| Crystal | Symmetry | Case | Functional | Remark | Formation energy [eV per atom] | experimental value |
|---|---|---|---|---|---|---|
| Hf2TaS3Se3 | R3 | - | r²SCAN+D3(BJ) | - | -1.47 | - |
| ScPt2Zn intermetallic | P4/mmm | - | hybrid DFT (HSE06) | doubtful: it includes the strain energy of another functional's geometry | -1.13 | - |
| tin silicide (Sn7Si5) | Cm | - | hybrid DFT (HSE06) | - | 0.22 | - |
| Mg5In2Ga intermetallic | I4/mmm | - | SOGGA | doubtful: it includes the strain energy of another functional's geometry | -0.09 | - |
| Mg2LaZn2Sn2 | R-3m | - | DFT (r2SCAN) | - | -0.34 | - |
| MoCo8 intermetallic | I4/mmm | - | PET-OMat-S (machine-learned potential) | - | 0.06 | - |
| Pt3TeS2Se3 | Cm | - | DFT (r2SCAN) | doubtful: it includes the strain energy of another functional's geometry | -0.43 | - |
| cadmium zirconium titanium oxide (Cd8Zr3TiO16) | P2 | - | DFT (r2SCAN) | - | -2.27 | - |
| ScHfAu4 intermetallic | P4/mmm | - | PET-OMAD-S (machine-learned potential) | - | -0.74 | - |
| copper germanide (Cu3Ge) | Pm-3m | - | DFT (PBEsol) | - | -0.01 | - |
| TeAsCl | P3m1 | sheet, layer count 1 | MS0 | doubtful: it includes the strain energy of another functional's geometry | -0.30 | - |
| ruthenium palladium silicide (Ru4PdSi5) | P4/mmm | - | r²SCAN+SOC | doubtful: it includes the strain energy of another functional's geometry | -0.53 | - |
| ZnCPN | Fdd2 | - | DFT (r2SCAN) | - | 0.12 | - |
| lanthanum yttrium lutetium phosphide (La2Y2LuP5) | C2/m | - | DFT (r2SCAN) | - | -1.80 | - |
| tantalum vanadium gallium germanide (Ta4V4GaGe3) | P2/m | - | PET-OMat-S (machine-learned potential) | - | -0.25 | - |
| TiNb2C | Pmn21 | - | DFT (r2SCAN) | - | -0.44 | - |
| calcium niobium vanadium oxide (CaNbVO6) | Cm | - | DFT (r2SCAN) | - | -2.99 | - |
| PtNb2Se6 | C2/m | - | r²SCAN+rVV10+SOC | doubtful: it includes the strain energy of another functional's geometry | -0.81 | - |
| elpasolite Rb2NaCuF6 | - | - | SevenNet-l3i5 (machine-learned potential) | - | -2.35 | - |
| niobium vanadium molybdenum silicide (NbVMoSi2) | Cmmm | - | DFT (LDA) | doubtful: it includes the strain energy of another functional's geometry | -0.51 | - |
| rubidium potassium silver antimonide (Rb3K2AgSb2) | R-3m | - | DFT (r2SCAN) | - | -0.53 | - |
| magnesium scandium selenide (MgSc2Se4) | P-42m | - | DFT (PBEsol) | - | -1.31 | - |
| W2SeTe3 | P21/m | - | r²SCAN+rVV10 | - | -0.19 | - |
| rhombohedral CrCl3 | - | - | rev-vdW-DF2 | - | -1.28 | CrCl3 (phase not stated): formation enthalpy = -560 kJ/mol, or -1.45 eV/atom (298 K) |
| CuGeAsS | R3m | - | r²SCAN-L | doubtful: it includes the strain energy of another functional's geometry | -0.25 | - |
| tungsten aluminum oxide (WAlO4) | P21/c | - | TM | doubtful: it includes the strain energy of another functional's geometry | -2.38 | - |
| potassium iron ruthenium sulfide (K2FeRuS6) | R3m | - | r²SCAN-L | - | -0.65 | - |
| silver copper indium telluride (AgCuIn2Te4) | I-42m | - | PET-OMat-S (machine-learned potential) | - | -0.29 | - |
| AgIn2Te3I | Cm | - | MS-PBEl | doubtful: it includes the strain energy of another functional's geometry | -0.33 | - |
| La5Se4S | I4/mmm | - | mBEEF | doubtful: it includes the strain energy of another functional's geometry | -2.14 | - |
| LaPdSi | P213 | - | hybrid DFT (HSE06) | - | -1.06 | - |
| BaPtTeO6 | P312 | - | DFT (PBEsol) | - | -1.49 | - |